{"formula": "Mo(110), with half a layer of O in threefold hollows (2×1)", "case": "surface Mo atom (bonded to 2 O and 10 Mo, and to Cl of the adsorbate; 1.1 Å below the adsorbate-free surface's top heavy atom) beside reacted MoOCl4 (split into Cl3MoO (on Mo and O) and Cl (on Mo)), coverage 0.89 per nm²", "xc": "r2SCAN ΔSCF on r2SCAN+rVV10 geometries", "remark": "its lab check passed, but had no case like this; other products may be lower", "Mo 3d5/2 core-level binding energy relative to E_F (calibrated against one experimental peak) [eV]": 228.34, "XPS chemical shift of Mo 3d5/2 from the substrate component [eV]": 0.44, "ΔBE_initial(Mo 3d5/2) vs. substrate peak [eV]": 0.55, "final-state contribution to the Mo 3d5/2 core-level shift relative to the substrate peak [eV]": -0.11}